{"formula": "Zr4NiZn3", "sg": "P4/mmm", "case": "Cd substituting for Zn (site 2 of 2), 1 in 12", "xc": "DFT-PBEsol", "substitution energy E_sub [eV]": 0.58}
{"formula": "W2SeTe3", "sg": "P21/m", "case": "ultrathin sheet, 1 ML", "xc": "r²SCAN+rVV10", "remark": "doubtful", "electron affinity (EA) [eV]": 3.84}